First-principles data

Crystal	System	Theory	Remark	¹⁷O quadrupole coupling constant (C_Q) [MHz]
InGaZnO<sub>4</sub> in a low-density amorphous state at 5.53 g/cm³	O atom (bonded to 2 In, 1 Ga and 1 Zn; 3.20 Å from the defect) at an O vacancy (charge 0; the missing O was bonded to 1 In, 2 Ga and 1 Zn; nearest metals Zn at 1.5 Å, Ga at 1.7 Å, Ga at 2.3 Å, In at 2.4 Å and Ga at 3.7 Å)	HSE06 on r²SCAN geometries	such values missed their lab check; a learned potential made the glass	4.24